WPt2Ni (space group I4/mmm) / r2SCAN / mass per unit volume 18.69 g/cm³ / mean nearest-neighbor separation 2.691 Å / unit-cell edge length a 3.806 Å / lattice constant c 7.761 Å / ⟨d⟩ from the W site to its 12 NNs 2.709 Å
TiMoIr3Co3 (space group P-4m2) / r2SCAN / mass per unit volume 14.44 g/cm³ / mean nearest-neighbor separation 2.607 Å / unit-cell edge length a 3.726 Å / lattice constant c 7.432 Å / ⟨d⟩ from the Ir site to its 12 NNs 2.637 Å
Mg2Cu3Sb (space group P-3m1) / r2SCAN / mass per unit volume 6.163 g/cm³ / mean nearest-neighbor separation 2.691 Å / unit-cell edge length a 4.390 Å / lattice constant c 5.828 Å / avg. 1NN shell distance (Cu site) 2.930 Å
Cd5S2Se2Te (space group I-4m2) / r2SCAN / mass per unit volume 5.300 g/cm³ / mean nearest-neighbor separation 2.627 Å / unit-cell edge length a 4.346 Å / lattice constant c 30.25 Å / ⟨d⟩ from the Cd site to its 4 NNs 2.650 Å
MoW3O12 (space group P4) / HSE06 / mass per unit volume 6.346 g/cm³ / mean nearest-neighbor separation 1.798 Å / unit-cell edge length a 5.223 Å / lattice constant c 8.051 Å / average distance between W and its 5 nearest neighbours 1.855 Å / average distance between Mo and its 5 nearest neighbours 1.843 Å
Cu3TaSe3Te (space group R3m) / r2SCAN / mass per unit volume 6.455 g/cm³ / mean nearest-neighbor separation 2.461 Å / unit-cell edge length a 8.194 Å / lattice constant c 9.771 Å / ⟨d⟩ from the Ta site to its 10 NNs 2.720 Å
CaTiO3 (calcium titanate) (space group R-3) / r2SCAN / mass per unit volume 3.731 g/cm³ / mean nearest-neighbor separation 1.960 Å / unit-cell edge length a 5.285 Å / lattice constant c 15.01 Å / ⟨d⟩ from the Ti site to its 6 NNs 1.990 Å [experimental value: CaTiO3 (Pnma): density = 4.1 g/cm³ (293 K)]
Ca3AlO4F (space group I4/mcm) / r2SCAN / mass per unit volume 3.515 g/cm³ / mean nearest-neighbor separation 2.041 Å / unit-cell edge length a 6.346 Å / lattice constant c 10.80 Å / avg. 1NN shell distance (Ca site) 2.527 Å
LiHfNO (space group Pmmn) / r2SCAN / mass per unit volume 8.368 g/cm³ / mean nearest-neighbor separation 2.131 Å / unit-cell edge length a 3.182 Å / unit cell dimension b 4.286 Å / lattice constant c 6.271 Å / ⟨d⟩ from the Hf site to its 6 NNs 2.158 Å
MnPtF6 (space group R-3) / HSE06 / mass per unit volume 5.290 g/cm³ / mean nearest-neighbor separation 1.955 Å [experimental value: density = 5.64 g/cm³ (LiSbF6 type, powder)]
BaCdGa2Al (space group I-4m2) / r2SCAN / mass per unit volume 5.838 g/cm³ / mean nearest-neighbor separation 2.843 Å / unit-cell edge length a 4.555 Å / lattice constant c 11.41 Å / ⟨d⟩ from the Cd site to its 4 NNs 2.751 Å
beta-tin germanium (space group I4_1/amd) / PBEsol / mass per unit volume 6.555 g/cm³ / mean nearest-neighbor separation 2.640 Å / average distance between Ge and its 6 nearest neighbours 2.709 Å [experimental value: Ge (fcc, Fd-3m): density = 5.32 g/cm³ (293 K)]
AgIn3As2Te2 (space group P-4m2) / r2SCAN / mass per unit volume 5.707 g/cm³ / mean nearest-neighbor separation 2.704 Å / unit-cell edge length a 4.415 Å / lattice constant c 12.80 Å / ⟨d⟩ from the In site to its 4 NNs 2.713 Å
PtCu2 (space group Fm-3m) / r2SCAN / mass per unit volume 11.34 g/cm³ / mean nearest-neighbor separation 2.484 Å / unit-cell edge length a 5.737 Å / ⟨d⟩ from the Cu site to its 4 NNs 2.484 Å
SrGeTe2 (space group R-3m) / r2SCAN / mass per unit volume 5.320 g/cm³ / mean nearest-neighbor separation 3.132 Å / unit-cell edge length a 4.485 Å / lattice constant c 22.34 Å / ⟨d⟩ from the Sr site to its 6 NNs 3.317 Å
Ba2Sr2Cd4Si3Ge (space group I4mm) / r2SCAN / mass per unit volume 5.340 g/cm³ / mean nearest-neighbor separation 3.014 Å / unit-cell edge length a 6.503 Å / lattice constant c 15.54 Å / ⟨d⟩ from the Cd site to its 4 NNs 2.852 Å
Zr8HfTiGa2 (space group I4/mmm) / r2SCAN / mass per unit volume 7.116 g/cm³ / mean nearest-neighbor separation 3.025 Å / unit-cell edge length a 4.435 Å / lattice constant c 26.00 Å / average distance between Ti and its 12 nearest neighbours 3.117 Å / average distance between Hf and its 12 nearest neighbours 3.117 Å
CaAg2P (space group Cm) / PBEsol / mass per unit volume 5.526 g/cm³ / mean nearest-neighbor separation 2.523 Å / unit-cell edge length a 9.548 Å / unit cell dimension b 4.289 Å / lattice constant c 4.442 Å / lattice angle β of the conventional cell 108.6 degrees
Ba2Ag2O3 (space group C2/m) / r2SCAN / mass per unit volume 5.616 g/cm³ / mean nearest-neighbor separation 2.159 Å / unit-cell edge length a 13.94 Å / unit cell dimension b 4.022 Å / lattice constant c 6.007 Å / lattice angle β of the conventional cell 109.0 degrees
Ni2Cu2InSn (space group I4mm) / r2SCAN / mass per unit volume 9.053 g/cm³ / mean nearest-neighbor separation 2.527 Å / unit-cell edge length a 3.650 Å / lattice constant c 13.16 Å / ⟨d⟩ from the Ni site to its 9 NNs 2.571 Å
Ga8As7N (space group P3m1) / PBEsol / mass per unit volume 5.431 g/cm³ / mean nearest-neighbor separation 2.288 Å / unit-cell edge length a 7.790 Å / lattice constant c 6.377 Å / average distance between N and its 4 nearest neighbours 2.044 Å / average distance between As and its 4 nearest neighbours 2.447 Å
Mg2PdH4 (space group I4/mmm) / r2SCAN / mass per unit volume 4.143 g/cm³ / mean nearest-neighbor separation 1.829 Å / unit-cell edge length a 3.131 Å / lattice constant c 13.01 Å / ⟨d⟩ from the Mg site to its 8 NNs 2.118 Å
PdSnF6 (space group R-3m) / PBEsol / mass per unit volume 5.426 g/cm³ / mean nearest-neighbor separation 2.011 Å / unit-cell edge length a 7.225 Å / lattice constant c 6.888 Å / ⟨d⟩ from the Sn site to its 12 NNs 2.686 Å
BiSb3P4S4 (space group P1) / r2SCAN+D3(BJ) / mass per unit volume 4.315 g/cm³ / mean nearest-neighbor separation 2.263 Å / unit-cell edge length a 6.003 Å / unit cell dimension b 7.487 Å / lattice constant c 8.056 Å / average distance between Sb and its 2 nearest neighbours 2.528 Å